Simulation summary

According to r2SCAN+rVV10, orthorhombic LiSrBi (Pnma, #62) has an electron mass (along b) of 0.20 m_e, an electron mass (along a) of 0.93 m_e and an electron mass (along c) of 1.1 m_e.

According to r2SCAN, orthorhombic HfMn$_{6}$Ga$_{6}$ (Imm2, #44) has an electrons per atom (filled shells, Hf 5d) of 3.1, a band centre from the Fermi level (filled shells, Hf 5d) of -2.50 eV, an electrons per atom (filled shells, Mn 3d) of 5.7, a band centre from the Fermi level (filled shells, Mn 3d) of -2.78 eV, an electrons per atom (filled shells, Ga 4s) of 1.2 and a band centre from the Fermi level (filled shells, Ga 4s) of -6.68 eV.

At the r2SCAN+U level, monoclinic Sr$_{2}$Co(PO$_{4}$)$_{2}$ (P2$_{1}$/c, #14) shows an electrons per atom (filled shells, Co 3d) of 7.2, a band centre from the valence band top (filled shells, Co 3d) of -2.27 eV, an electrons per atom (filled shells, P 3p) of 1.0, a band centre from the valence band top (filled shells, P 3p) of -5.34 eV, an electrons per atom (filled shells, O 2p) of 5.1 and a band centre from the valence band top (filled shells, O 2p) of -3.10 eV.

At the r2SCAN level, orthorhombic CaLa$_{6}$Mg$_{5}$ (Cmmm, #65) shows a nearest neighbours (La–Mg) of 3.40 Å and a nearest neighbours (Ca–La) of 3.56 Å.

According to r2SCAN+rVV10, SrInAlS4 (Cmcm) (remark: elastically unstable) has a density of 3.29 g/cm³.

At the r2SCAN level, Ca2Cu2Ag (P4/mbm) shows a width of hyperbolic range of 0.00 eV and a mean interband ε2 from 800 to 2500 nm of 35.

According to r2SCAN, tetragonal LaYSi (I4/mmm, #139) has a mean interband ε2 from 800 to 2500 nm of 20.

According to r2SCAN+U, monoclinic MnPaTiO$_{6}$ (C2/c, #15) has a hole mass (at 7° from the normal to the ab plane) of 1.4 m_e, a hole mass (along b) of 2.6 m_e and a hole mass (at 7° from a) of 2.8 m_e.

According to r2SCAN+rVV10 shifted to the HSE06 gap, C6H6N4Ni (Pbcn) has a refractive index at long wavelengths of 1.76, an electronic permittivity of 3.11, a refractive index at 589 nm of 1.79, a birefringence at long wavelengths of 0.062, a birefringence at 589 nm of 0.068 and a Abbe number of 39.

According to r2SCAN, tetragonal ZrMnNiAl$_{5}$ (I4mm, #107) has a unscreened plasma energy of free electrons of 3.34 eV, a least unscreened plasma energy over polarisations of 2.50 eV, a lowest plasmon of 17.02 eV, a sunlight absorbed by an opaque piece of 45 %, a daylight through a 10 nm film of 22 % and a width of hyperbolic range of 0.00 eV.

At the r2SCAN level, LaFe5Ga7 (Imm2) shows a formation energy of -0.24 eV per atom.

At the r2SCAN level, orthorhombic FeNi$_{4}$ (Immm, #71) shows a unscreened plasma energy of free electrons of 6.56 eV, a least unscreened plasma energy over polarisations of 6.13 eV, a lowest plasmon of 11.62 eV, a plasmonic quality −ε1/ε2 at 633 nm of 0.37, a sunlight absorbed by an opaque piece of 30 % and a daylight through a 10 nm film of 17 %.

At the r2SCAN level, rhombohedral Sc$_{6}$MoO$_{12}$ (R$\bar{3}$, #148) shows a shear modulus of 79.9 GPa, a Young's modulus of 209 GPa, a Poisson ratio of 0.31, a density of 4.32 g/cm³, a hydrostatic bulk modulus of 179 GPa and a universal anisotropy index of 0.68.

At the r2SCAN level, orthorhombic Fe$_{2}$CoPd$_{3}$ (Cmmm, #65) shows a shear modulus of 67.4 GPa, a Young's modulus of 180 GPa, a Poisson ratio of 0.33, a density of 10 g/cm³, a hydrostatic bulk modulus of 179 GPa and a universal anisotropy index of 1.6.

According to HSE06, monoclinic YAlSe$_{3}$ (Pm, #6) has a calculated least direct gap of 2.51 eV and a calculated band gap with spin-orbit coupling of 2.44 eV.

At the r2SCAN level, orthorhombic Ca$_{2}$PtO$_{4}$ (Cmmm, #65) shows a distance to the next valence band of 0.48 eV.

According to r2SCAN + SOC, trigonal CsNO$_{2}$ (P3$_{1}$21, #152) has a valence spin splitting of 1 meV and a conduction spin splitting of 0.00 meV.

According to r2SCAN, orthorhombic Ce$_{2}$PdS$_{4}$ (Fdd2, #43) has an elastic constant (C44) of 31.7 GPa, an elastic constant (C55) of 31.1 GPa and an elastic constant (C66) of 49.4 GPa.

At the r2SCAN+U+rVV10 level, trigonal Mo$_{3}$SCl$_{7}$ (P3m1, #156) shows a mean spins with what they induce (Mo) of 3 μB.

At the r2SCAN level, orthorhombic CaRu$_{2}$C$_{2}$ (Fddd, #70) shows a bulk modulus of 205 GPa.

At the HSE06 level, monoclinic Tb$_{2}$Te$_{4}$O$_{11}$ (C2/c, #15) (remark: 4f levels left out) shows a calculated least direct gap of 4.75 eV, a calculated band gap with spin-orbit coupling of 4.60 eV and a calculated least direct gap with spin-orbit coupling of 4.72 eV.

At the r2SCAN level, LaYPtAg (F-43m) (remark: metallic, and in good metals electrons carry most of the heat) shows a bulk over shear modulus of 5.17, a longitudinal sound speed of 3.36 km/s, a transverse sound speed of 1.32 km/s, a mean sound speed of 1.49 km/s, a Debye temperature of 154 K and a minimum lattice thermal conductivity of 0.40 W/(m K).

At the r2SCAN level, orthorhombic Mn$_{2}$AlSi (Pmmm, #47) shows a mean interband ε2 from 800 to 2500 nm of 31.

According to r2SCAN, Pd2Cu2Ag2Au (C2/m) has a resistivity times mean free path along worst axis of 14.4 ×10⁻¹⁶ Ω m².